{"compound": "free-standing (1̄11) slab of monoclinic (P21/c) HfO₂ with 5 cation layers", "system": "at +3% biaxial strain, bare", "method": "r²SCAN+rVV10", "remark": "not checked against measurements", "in-plane normal stress of the equally strained bulk along the 6.89 Å lattice vector (positive in tension) [GPa]": 10.16, "in-plane stress σ orthogonal to the 6.89 Å cell vector (bulk reference at the same strain, + tensile, − compressive) [GPa]": 12.26, "magnitude of the in-plane shear stress along the 6.89 Å cell edge in the bulk crystal at the same strain [GPa]": 1.38, "tensile (+) or compressive (−) surface stress along the cell's 6.89 Å axis [N/m]": 4.42, "τ_⊥ (surface stress normal to the 6.89 Å cell edge, tension positive) [N/m]": 2.42, "absolute off-diagonal component of the surface stress tensor, with one axis along the 6.89 Å cell edge [N/m]": 0.01}